Calculations on perovskite SrHfO3 with 1 N and 1 F both substituting for O per 8 formula units (lowest arrangement found, stress-free, space group P1, pseudocubic axes a ≤ b ≤ c) with LDA (remark: the same calculation in r2SCAN+rVV10 missed its lab check) yield a frequency of the soft mode polarized along a of 196 cm⁻¹, a wavenumber of the soft transverse optical phonon polarised along b of 247 cm⁻¹, a polar soft-mode frequency ω_SM along c of 247 cm⁻¹, a relative weight of the soft mode in the phonon part of the permittivity (E ∥ a) of 0.18, a soft-mode fraction of the ionic dielectric constant along b of 0.09 and a relative weight of the soft mode in the phonon part of the permittivity (E ∥ c) of 0.11.
With r2SCAN+rVV10, we obtain for rutile TiO2 ((101) film clamped to the lattice of SnO2, space group Pc, the ideal rutile cell's axes) (remark: this method missed its lab check; the cell is polar, so this may be a frozen ferroelectric's response; r2SCAN+rVV10 missed a lab check of how strain shifts anatase's soft mode; undoped rutile TiO2 comes out much too soft) a frequency of the soft mode polarized along a of 134 cm⁻¹, a wavenumber of the soft transverse optical phonon polarised along b of 214 cm⁻¹, a polar soft-mode frequency ω_SM along c of 134 cm⁻¹, a relative weight of the soft mode in the phonon part of the permittivity (E ∥ a) of 0.72, a soft-mode fraction of the ionic dielectric constant along b of 0.92 and a relative weight of the soft mode in the phonon part of the permittivity (E ∥ c) of 0.80.
With r2SCAN+rVV10, we obtain for the layered Ruddlesden-Popper perovskite Sr5Ti4O13 ((001) film at -3% biaxial strain, space group Ccce, the ideal Ruddlesden-Popper cell's axes a ≤ b) (remark: this method missed its lab check; r2SCAN+rVV10 missed a lab check of how strain shifts anatase's soft mode) a frequency of the soft mode polarized along a of 148 cm⁻¹, a wavenumber of the soft transverse optical phonon polarised along b of 148 cm⁻¹, a polar soft-mode frequency ω_SM along c of 102 cm⁻¹, a relative weight of the soft mode in the phonon part of the permittivity (E ∥ a) of 0.10, a soft-mode fraction of the ionic dielectric constant along b of 0.10 and a relative weight of the soft mode in the phonon part of the permittivity (E ∥ c) of 0.27.
With r2SCAN+rVV10, we obtain for rutile TiO2 with 1 B for Ti and 1 Ta for Ti in 8 formula units (lowest arrangement found, stress-free, space group P1, the ideal rutile cell's axes a ≤ b) (remark: this method missed its lab check; the cell is polar, so this may be a frozen ferroelectric's response; undoped rutile TiO2 comes out much too soft) a frequency of the soft mode polarized along a of 49 cm⁻¹, a wavenumber of the soft transverse optical phonon polarised along b of 49 cm⁻¹, a polar soft-mode frequency ω_SM along c of 248 cm⁻¹, a relative weight of the soft mode in the phonon part of the permittivity (E ∥ a) of 0.30, a soft-mode fraction of the ionic dielectric constant along b of 0.15 and a relative weight of the soft mode in the phonon part of the permittivity (E ∥ c) of 0.51.
Calculations on anatase-type TiO2 with Ge occupying 2 of the Ti sites in 8 formula units (one quasi-random cell, stress-free, space group C2/m, the ideal anatase cell's axes a ≤ b) with PBEsol (remark: the same calculation in r2SCAN+rVV10 missed its lab check) yield a frequency of the soft mode polarized along a of 190 cm⁻¹, a wavenumber of the soft transverse optical phonon polarised along b of 200 cm⁻¹, a polar soft-mode frequency ω_SM along c of 305 cm⁻¹, a relative weight of the soft mode in the phonon part of the permittivity (E ∥ a) of 0.19, a soft-mode fraction of the ionic dielectric constant along b of 0.13 and a relative weight of the soft mode in the phonon part of the permittivity (E ∥ c) of 0.11.
Calculations on anatase TiO2 ((100) film at +3% biaxial strain, space group Imma, the ideal anatase cell's axes) with r2SCAN+rVV10 (remark: this method missed its lab check; r2SCAN+rVV10 missed a lab check of how strain shifts anatase's soft mode) yield a frequency of the soft mode polarized along a of 287 cm⁻¹, a wavenumber of the soft transverse optical phonon polarised along b of 157 cm⁻¹, a polar soft-mode frequency ω_SM along c of 319 cm⁻¹, a relative weight of the soft mode in the phonon part of the permittivity (E ∥ a) of 0.70, a soft-mode fraction of the ionic dielectric constant along b of 0.96 and a relative weight of the soft mode in the phonon part of the permittivity (E ∥ c) of 0.98.
With LDA, we obtain for TiO2:F (rutile, 4 F_O + 1 V_Ti in 8 f.u.) (lowest arrangement found, stress-free, space group C2/m, the ideal rutile cell's axes a ≤ b) (remark: the same calculation in r2SCAN+rVV10 missed its lab check; undoped rutile TiO2 comes out much too soft) a frequency of the soft mode polarized along a of 84 cm⁻¹, a wavenumber of the soft transverse optical phonon polarised along b of 84 cm⁻¹, a polar soft-mode frequency ω_SM along c of 84 cm⁻¹, a relative weight of the soft mode in the phonon part of the permittivity (E ∥ a) of 0.28, a soft-mode fraction of the ionic dielectric constant along b of 0.28 and a relative weight of the soft mode in the phonon part of the permittivity (E ∥ c) of 0.11.
Calculations on rutile TiO2 with 1 Mg for Ti and 1 interstitial Mg in 8 formula units (lowest arrangement found, stress-free, space group P1, the ideal rutile cell's axes a ≤ b) with PBEsol (remark: the same calculation in r2SCAN+rVV10 missed its lab check; undoped rutile TiO2 comes out much too soft) yield a frequency of the soft mode polarized along a of 166 cm⁻¹, a wavenumber of the soft transverse optical phonon polarised along b of 166 cm⁻¹, a polar soft-mode frequency ω_SM along c of 143 cm⁻¹, a relative weight of the soft mode in the phonon part of the permittivity (E ∥ a) of 0.15, a soft-mode fraction of the ionic dielectric constant along b of 0.20 and a relative weight of the soft mode in the phonon part of the permittivity (E ∥ c) of 0.34.
With r2SCAN+rVV10, we obtain for perovskite CaTiO3 ((111) film clamped to the lattice of SrRuO3, space group Pc, pseudocubic axes a ≤ b ≤ c) (remark: this method missed its lab check; the cell is polar, so this may be a frozen ferroelectric's response; r2SCAN+rVV10 missed a lab check of how strain shifts anatase's soft mode) a frequency of the soft mode polarized along a of 80 cm⁻¹, a wavenumber of the soft transverse optical phonon polarised along b of 80 cm⁻¹, a polar soft-mode frequency ω_SM along c of 126 cm⁻¹, a relative weight of the soft mode in the phonon part of the permittivity (E ∥ a) of 0.27, a soft-mode fraction of the ionic dielectric constant along b of 0.27 and a relative weight of the soft mode in the phonon part of the permittivity (E ∥ c) of 0.24.
Calculations on TiO2:Y (rutile, 2 Y_Ti + 1 V_O in 8 f.u.) (lowest arrangement found, (110) film at +2% biaxial strain, space group Imm2, the ideal rutile cell's axes a ≤ b) with r2SCAN+rVV10 (remark: this method missed its lab check; for one orientation of the dopants; r2SCAN+rVV10 missed a lab check of how strain shifts anatase's soft mode; undoped rutile TiO2 comes out much too soft) yield a frequency of the soft mode polarized along a of 172 cm⁻¹, a wavenumber of the soft transverse optical phonon polarised along b of 172 cm⁻¹, a polar soft-mode frequency ω_SM along c of 93 cm⁻¹, a relative weight of the soft mode in the phonon part of the permittivity (E ∥ a) of 0.75, a soft-mode fraction of the ionic dielectric constant along b of 0.75 and a relative weight of the soft mode in the phonon part of the permittivity (E ∥ c) of 0.11.
With LDA, we obtain for rutile TiO2 with 1 Ti replaced by Al and 1 interstitial hydrogen in a supercell of 8 formula units (lowest arrangement found, stress-free, space group P1, the ideal rutile cell's axes a ≤ b) (remark: the same calculation in r2SCAN+rVV10 missed its lab check; undoped rutile TiO2 comes out much too soft) a frequency of the soft mode polarized along a of 47 cm⁻¹, a wavenumber of the soft transverse optical phonon polarised along b of 47 cm⁻¹, a polar soft-mode frequency ω_SM along c of 110 cm⁻¹, a relative weight of the soft mode in the phonon part of the permittivity (E ∥ a) of 0.32, a soft-mode fraction of the ionic dielectric constant along b of 0.36 and a relative weight of the soft mode in the phonon part of the permittivity (E ∥ c) of 0.21.
With PBEsol, we obtain for TiO2:Al (rutile, 2 Al_Ti + 1 V_O in 16 f.u.) (lowest arrangement found, (100) film at +2% biaxial strain, space group P1, the ideal rutile cell's axes) (remark: the same calculation in r2SCAN+rVV10 missed its lab check; the rutile cell can't hold a distortion that may lower it; the cell is polar, so this may be a frozen ferroelectric's response; r2SCAN+rVV10 missed a lab check of how strain shifts anatase's soft mode; undoped rutile TiO2 comes out much too soft) a frequency of the soft mode polarized along a of 90 cm⁻¹, a wavenumber of the soft transverse optical phonon polarised along b of 85 cm⁻¹, a polar soft-mode frequency ω_SM along c of 142 cm⁻¹, a relative weight of the soft mode in the phonon part of the permittivity (E ∥ a) of 0.12, a soft-mode fraction of the ionic dielectric constant along b of 0.17 and a relative weight of the soft mode in the phonon part of the permittivity (E ∥ c) of 0.30.
With LDA, we obtain for rutile TiO2 with 2 Al for Ti and 1 O vacancy in 8 formula units (lowest arrangement found, (100) film at +1% biaxial strain, space group P1, the ideal rutile cell's axes) (remark: the same calculation in r2SCAN+rVV10 missed its lab check; r2SCAN+rVV10 missed a lab check of how strain shifts anatase's soft mode; undoped rutile TiO2 comes out much too soft) a frequency of the soft mode polarized along a of 270 cm⁻¹, a wavenumber of the soft transverse optical phonon polarised along b of 270 cm⁻¹, a polar soft-mode frequency ω_SM along c of 128 cm⁻¹, a relative weight of the soft mode in the phonon part of the permittivity (E ∥ a) of 0.15, a soft-mode fraction of the ionic dielectric constant along b of 0.14 and a relative weight of the soft mode in the phonon part of the permittivity (E ∥ c) of 0.29.
With r2SCAN+rVV10, we obtain for the 4-formula-unit SrTiO3 perovskite supercell with 1 Ba substituted for Sr ((001) film clamped to the lattice of LaNiO3, space group Cmm2, pseudocubic axes a ≤ b) (remark: this method missed its lab check; for one orientation of the dopants; the cell is polar, so this may be a frozen ferroelectric's response; r2SCAN+rVV10 missed a lab check of how strain shifts anatase's soft mode; omits the quantum motion that keeps real SrTiO3 non-polar) a frequency of the soft mode polarized along a of 173 cm⁻¹, a wavenumber of the soft transverse optical phonon polarised along b of 84 cm⁻¹, a polar soft-mode frequency ω_SM along c of 77 cm⁻¹, a relative weight of the soft mode in the phonon part of the permittivity (E ∥ a) of 0.13, a soft-mode fraction of the ionic dielectric constant along b of 0.22 and a relative weight of the soft mode in the phonon part of the permittivity (E ∥ c) of 0.37.
Calculations on a coherent rutile TiO2/ZrO2 multilayer with periodic (110) stacking (1 and 1 cation planes in turn, stress-free, space group Pc, the ideal rutile cell's axes a ≤ b) with PBEsol (remark: the same calculation in r2SCAN+rVV10 missed its lab check; the cell is polar, so this may be a frozen ferroelectric's response; undoped rutile TiO2 comes out much too soft) yield a frequency of the soft mode polarized along a of 170 cm⁻¹, a wavenumber of the soft transverse optical phonon polarised along b of 170 cm⁻¹, a polar soft-mode frequency ω_SM along c of 68 cm⁻¹, a relative weight of the soft mode in the phonon part of the permittivity (E ∥ a) of 0.45, a soft-mode fraction of the ionic dielectric constant along b of 0.45 and a relative weight of the soft mode in the phonon part of the permittivity (E ∥ c) of 0.35.
With PBEsol, we obtain for the 8-formula-unit SrTiO3 perovskite supercell with 2 Ba substituted for Sr (one quasi-random cell, stress-free, space group Cm, pseudocubic axes a ≤ b ≤ c) (remark: the same calculation in r2SCAN+rVV10 missed its lab check; the cell is polar, so this may be a frozen ferroelectric's response; omits the quantum motion that keeps real SrTiO3 non-polar) a frequency of the soft mode polarized along a of 70 cm⁻¹, a wavenumber of the soft transverse optical phonon polarised along b of 87 cm⁻¹, a polar soft-mode frequency ω_SM along c of 87 cm⁻¹, a relative weight of the soft mode in the phonon part of the permittivity (E ∥ a) of 0.90, a soft-mode fraction of the ionic dielectric constant along b of 0.11 and a relative weight of the soft mode in the phonon part of the permittivity (E ∥ c) of 0.11.
Calculations on the 8-formula-unit CaTiO3 perovskite supercell with 7 Sn substituted for Ti (one quasi-random cell, stress-free, space group P-1, pseudocubic axes a ≤ b ≤ c) with r2SCAN+rVV10 (remark: this method missed its lab check) yield a frequency of the soft mode polarized along a of 118 cm⁻¹, a wavenumber of the soft transverse optical phonon polarised along b of 238 cm⁻¹, a polar soft-mode frequency ω_SM along c of 297 cm⁻¹, a relative weight of the soft mode in the phonon part of the permittivity (E ∥ a) of 0.26, a soft-mode fraction of the ionic dielectric constant along b of 0.14 and a relative weight of the soft mode in the phonon part of the permittivity (E ∥ c) of 0.20.
With PBEsol, we obtain for rock-salt MgO with 4 Be for Mg in 16 formula units (one quasi-random cell, (001) film at +2% biaxial strain, space group P1, pseudocubic axes a ≤ b) (remark: the same calculation in r2SCAN+rVV10 missed its lab check; r2SCAN+rVV10 missed a lab check of how strain shifts anatase's soft mode) a frequency of the soft mode polarized along a of 303 cm⁻¹, a wavenumber of the soft transverse optical phonon polarised along b of 248 cm⁻¹, a polar soft-mode frequency ω_SM along c of 489 cm⁻¹, a relative weight of the soft mode in the phonon part of the permittivity (E ∥ a) of 0.11, a soft-mode fraction of the ionic dielectric constant along b of 0.12 and a relative weight of the soft mode in the phonon part of the permittivity (E ∥ c) of 0.07.
Calculations on a (001) superlattice of rock-salt SrO and BaO (1 and 1 cation planes in turn, stress-free, space group P4mm, pseudocubic axes a ≤ b) with PBEsol (remark: the same calculation in r2SCAN+rVV10 missed its lab check; functionals disagree on whether it's polar; the cell is polar, so this may be a frozen ferroelectric's response) yield a frequency of the soft mode polarized along a of 92 cm⁻¹, a wavenumber of the soft transverse optical phonon polarised along b of 92 cm⁻¹, a polar soft-mode frequency ω_SM along c of 157 cm⁻¹, a relative weight of the soft mode in the phonon part of the permittivity (E ∥ a) of 0.57, a soft-mode fraction of the ionic dielectric constant along b of 0.57 and a relative weight of the soft mode in the phonon part of the permittivity (E ∥ c) of 0.39.
With r2SCAN+rVV10, we obtain for (Y, F) co-doped rutile TiO2 with 1 Y replacing Ti and 1 F replacing O in 16 formula units (lowest arrangement found, stress-free, space group Cm, the ideal rutile cell's axes a ≤ b) (remark: this method missed its lab check; the rutile cell can't hold a distortion that may lower it; functionals disagree on how polar it is; the cell is polar, so this may be a frozen ferroelectric's response; undoped rutile TiO2 comes out much too soft) a frequency of the soft mode polarized along a of 33 cm⁻¹, a wavenumber of the soft transverse optical phonon polarised along b of 33 cm⁻¹, a polar soft-mode frequency ω_SM along c of 35 cm⁻¹, a relative weight of the soft mode in the phonon part of the permittivity (E ∥ a) of 0.11, a soft-mode fraction of the ionic dielectric constant along b of 0.11 and a relative weight of the soft mode in the phonon part of the permittivity (E ∥ c) of 0.72.
With PBEsol, we obtain for (Y, F) co-doped rutile TiO2 with 1 Y replacing Ti and 1 F replacing O in 8 formula units (lowest arrangement found, stress-free, space group Cm, the ideal rutile cell's axes a ≤ b) (remark: the same calculation in r2SCAN+rVV10 missed its lab check; undoped rutile TiO2 comes out much too soft) a frequency of the soft mode polarized along a of 176 cm⁻¹, a wavenumber of the soft transverse optical phonon polarised along b of 176 cm⁻¹, a polar soft-mode frequency ω_SM along c of 117 cm⁻¹, a relative weight of the soft mode in the phonon part of the permittivity (E ∥ a) of 0.63, a soft-mode fraction of the ionic dielectric constant along b of 0.63 and a relative weight of the soft mode in the phonon part of the permittivity (E ∥ c) of 0.29.
Calculations on perovskite-type BaTiO3 ((001) film at -3% biaxial strain, space group P4mm, pseudocubic axes a ≤ b) with PBEsol (remark: the same calculation in r2SCAN+rVV10 missed its lab check; the cell is polar, so this may be a frozen ferroelectric's response; r2SCAN+rVV10 missed a lab check of how strain shifts anatase's soft mode) yield a frequency of the soft mode polarized along a of 165 cm⁻¹, a wavenumber of the soft transverse optical phonon polarised along b of 165 cm⁻¹, a polar soft-mode frequency ω_SM along c of 163 cm⁻¹, a relative weight of the soft mode in the phonon part of the permittivity (E ∥ a) of 0.95, a soft-mode fraction of the ionic dielectric constant along b of 0.95 and a relative weight of the soft mode in the phonon part of the permittivity (E ∥ c) of 0.51.
Calculations on TiO2:Al (rutile, 2 Al_Ti + 1 V_O in 8 f.u.) (lowest arrangement found, (101) film clamped to the lattice of SnO2, space group P1, the ideal rutile cell's axes) with PBEsol (remark: the same calculation in r2SCAN+rVV10 missed its lab check; the cell is polar, so this may be a frozen ferroelectric's response; r2SCAN+rVV10 missed a lab check of how strain shifts anatase's soft mode; undoped rutile TiO2 comes out much too soft) yield a frequency of the soft mode polarized along a of 114 cm⁻¹, a wavenumber of the soft transverse optical phonon polarised along b of 114 cm⁻¹, a polar soft-mode frequency ω_SM along c of 112 cm⁻¹, a relative weight of the soft mode in the phonon part of the permittivity (E ∥ a) of 0.13, a soft-mode fraction of the ionic dielectric constant along b of 0.23 and a relative weight of the soft mode in the phonon part of the permittivity (E ∥ c) of 0.14.
Calculations on the 4-formula-unit SrTiO3 perovskite supercell with 1 Hf substituted for Ti ((110) film at -2% biaxial strain, space group P1, pseudocubic axes a ≤ b) with LDA (remark: the same calculation in r2SCAN+rVV10 missed its lab check; for one orientation of the dopants; the cell is polar, so this may be a frozen ferroelectric's response; r2SCAN+rVV10 missed a lab check of how strain shifts anatase's soft mode; omits the quantum motion that keeps real SrTiO3 non-polar) yield a frequency of the soft mode polarized along a of 74 cm⁻¹, a wavenumber of the soft transverse optical phonon polarised along b of 74 cm⁻¹, a polar soft-mode frequency ω_SM along c of 74 cm⁻¹, a relative weight of the soft mode in the phonon part of the permittivity (E ∥ a) of 0.15, a soft-mode fraction of the ionic dielectric constant along b of 0.29 and a relative weight of the soft mode in the phonon part of the permittivity (E ∥ c) of 0.54.
Calculations on anatase TiO2 with 1 In for Ti and 1 interstitial Li in 8 formula units (lowest arrangement found, stress-free, space group Cm, the ideal anatase cell's axes a ≤ b) with r2SCAN+rVV10 (remark: this method missed its lab check; the cell is polar, so this may be a frozen ferroelectric's response) yield a frequency of the soft mode polarized along a of 124 cm⁻¹, a wavenumber of the soft transverse optical phonon polarised along b of 52 cm⁻¹, a polar soft-mode frequency ω_SM along c of 124 cm⁻¹, a relative weight of the soft mode in the phonon part of the permittivity (E ∥ a) of 0.21, a soft-mode fraction of the ionic dielectric constant along b of 0.28 and a relative weight of the soft mode in the phonon part of the permittivity (E ∥ c) of 0.16.
Calculations on perovskite SrTiO3 ((110) film at +3% biaxial strain, space group Cc, pseudocubic axes a ≤ b) with PBEsol (remark: the same calculation in r2SCAN+rVV10 missed its lab check; the cell is polar, so this may be a frozen ferroelectric's response; r2SCAN+rVV10 missed a lab check of how strain shifts anatase's soft mode; omits the quantum motion that keeps real SrTiO3 non-polar) yield a frequency of the soft mode polarized along a of 96 cm⁻¹, a wavenumber of the soft transverse optical phonon polarised along b of 96 cm⁻¹, a polar soft-mode frequency ω_SM along c of 62 cm⁻¹, a relative weight of the soft mode in the phonon part of the permittivity (E ∥ a) of 0.16, a soft-mode fraction of the ionic dielectric constant along b of 0.16 and a relative weight of the soft mode in the phonon part of the permittivity (E ∥ c) of 0.30.
Calculations on a rutile cell of 12 TiO2 formula units with 4 Ti replaced with Al and 2 O atoms removed (one quasi-random cell, stress-free, space group Pm, the ideal rutile cell's axes a ≤ b) with PBEsol (remark: the same calculation in r2SCAN+rVV10 missed its lab check; undoped rutile TiO2 comes out much too soft) yield a frequency of the soft mode polarized along a of 53 cm⁻¹, a wavenumber of the soft transverse optical phonon polarised along b of 53 cm⁻¹, a polar soft-mode frequency ω_SM along c of 184 cm⁻¹, a relative weight of the soft mode in the phonon part of the permittivity (E ∥ a) of 0.25, a soft-mode fraction of the ionic dielectric constant along b of 0.25 and a relative weight of the soft mode in the phonon part of the permittivity (E ∥ c) of 0.13.
Calculations on TiO2:Sr (rutile, 1 Sr_Ti + 1 V_O in 16 f.u.) (lowest arrangement found, stress-free, space group Cm, the ideal rutile cell's axes a ≤ b) with r2SCAN+rVV10 (remark: this method missed its lab check; the rutile cell is partly reconstructed; the rutile cell can't hold a distortion that may lower it; the cell is polar, so this may be a frozen ferroelectric's response; undoped rutile TiO2 comes out much too soft) yield a frequency of the soft mode polarized along a of 68 cm⁻¹, a wavenumber of the soft transverse optical phonon polarised along b of 68 cm⁻¹, a polar soft-mode frequency ω_SM along c of 67 cm⁻¹, a relative weight of the soft mode in the phonon part of the permittivity (E ∥ a) of 0.20, a soft-mode fraction of the ionic dielectric constant along b of 0.20 and a relative weight of the soft mode in the phonon part of the permittivity (E ∥ c) of 0.42.
With PBEsol, we obtain for perovskite SrTiO3 with 1 Ta for Ti and 1 N for O in 4 formula units (lowest arrangement found, stress-free, space group P4, pseudocubic axes a ≤ b ≤ c) (remark: the same calculation in r2SCAN+rVV10 missed its lab check; the cell is polar, so this may be a frozen ferroelectric's response; omits the quantum motion that keeps real SrTiO3 non-polar) a frequency of the soft mode polarized along a of 63 cm⁻¹, a wavenumber of the soft transverse optical phonon polarised along b of 63 cm⁻¹, a polar soft-mode frequency ω_SM along c of 99 cm⁻¹, a relative weight of the soft mode in the phonon part of the permittivity (E ∥ a) of 0.31, a soft-mode fraction of the ionic dielectric constant along b of 0.31 and a relative weight of the soft mode in the phonon part of the permittivity (E ∥ c) of 0.12.
With LDA, we obtain for the 8-formula-unit SrTiO3 perovskite supercell with 4 Ba substituted for Sr (one quasi-random cell, (001) film clamped to the lattice of LaNiO3, space group P42mc, pseudocubic axes a ≤ b) (remark: the same calculation in r2SCAN+rVV10 missed its lab check; functionals give different forms of the perovskite cell; for one orientation of the dopants; the cell is polar, so this may be a frozen ferroelectric's response; r2SCAN+rVV10 missed a lab check of how strain shifts anatase's soft mode; omits the quantum motion that keeps real SrTiO3 non-polar) a frequency of the soft mode polarized along a of 227 cm⁻¹, a wavenumber of the soft transverse optical phonon polarised along b of 227 cm⁻¹, a polar soft-mode frequency ω_SM along c of 174 cm⁻¹, a relative weight of the soft mode in the phonon part of the permittivity (E ∥ a) of 0.59, a soft-mode fraction of the ionic dielectric constant along b of 0.59 and a relative weight of the soft mode in the phonon part of the permittivity (E ∥ c) of 0.39.
Calculations on perovskite CaTiO3 with 6 Sn for Ti in 8 formula units (one quasi-random cell, stress-free, space group P21, pseudocubic axes a ≤ b ≤ c) with r2SCAN+rVV10 (remark: this method missed its lab check) yield a frequency of the soft mode polarized along a of 123 cm⁻¹, a wavenumber of the soft transverse optical phonon polarised along b of 207 cm⁻¹, a polar soft-mode frequency ω_SM along c of 212 cm⁻¹, a relative weight of the soft mode in the phonon part of the permittivity (E ∥ a) of 0.16, a soft-mode fraction of the ionic dielectric constant along b of 0.10 and a relative weight of the soft mode in the phonon part of the permittivity (E ∥ c) of 0.16.
Calculations on perovskite SrTiO3 with 2 Sc substituting for Ti and 1 O vacancy per 4 formula units (lowest arrangement found, stress-free, space group Cm, pseudocubic axes a ≤ b ≤ c) with r2SCAN+rVV10 (remark: this method missed its lab check; omits the quantum motion that keeps real SrTiO3 non-polar) yield a frequency of the soft mode polarized along a of 152 cm⁻¹, a wavenumber of the soft transverse optical phonon polarised along b of 184 cm⁻¹, a polar soft-mode frequency ω_SM along c of 115 cm⁻¹, a relative weight of the soft mode in the phonon part of the permittivity (E ∥ a) of 0.18, a soft-mode fraction of the ionic dielectric constant along b of 0.13 and a relative weight of the soft mode in the phonon part of the permittivity (E ∥ c) of 0.24.